Within r2SCAN, orthorhombic Ba3 Mg3 Zn8 (Immm) is found to have a nearest neighbours (Zn–Zn) of 2.74 Å, a nearest neighbours (Mg–Zn) of 2.86 Å and a nearest neighbours (Ba–Zn) of 3.33 Å.
CrSnSeF2 (P4/mmm) was studied in HSE06, where its theoretical band gap equals 0.00 eV.
trigonal Cu1 F6 Sb1 (P-31c) was studied in HSE06, where its theoretical least direct gap equals 0.86 eV, its theoretical band gap with spin-orbit coupling equals 0.83 eV and its theoretical least direct gap with spin-orbit coupling equals 0.83 eV.
Ba3SrZn2W2O12 (R3m) was studied in r2SCAN, where its mean Bader basin volume (Ba) equals 21.0 Å³, its mean Bader basin volume (Sr) equals 16.6 Å³, its mean Bader basin volume (Zn) equals 8.6 Å³, its mean Bader basin volume (W) equals 8.4 Å³ and its mean Bader basin volume (O) equals 12.5 Å³.